DFT results

We ran SevenNet-l3i5 (machine-learned potential) on ZrIrRhNi (space group Pmmm) (remark: without LO-TO splitting) and found that its top zone-centre optical mode is 237 cm⁻¹.
When Cd3ZnSTe3 (space group P3m1) is calculated with PBEsol (remark: without LO-TO splitting), the top zone-centre optical mode is 270 cm⁻¹.
When Hf2TiS5Se (space group Cm) (under uniaxial strain of +4.5% in the [100] direction) is calculated with HSE06+D3(BJ) (remark: without LO-TO splitting), the top zone-centre optical mode is 357 cm⁻¹.
When MgZn5Se6 (space group Pmm2) is calculated with PET-OMAD-S+D3(BJ) (machine-learned potential) (remark: without LO-TO splitting), the top zone-centre optical mode is 316 cm⁻¹.